DFT results

orthorhombic Au₃Cu₅ [Cmmm, No. 65] by PBEsol+D3(BJ) -> density of states within about 0.4 eV of the Fermi level 0.247 states/eV per atom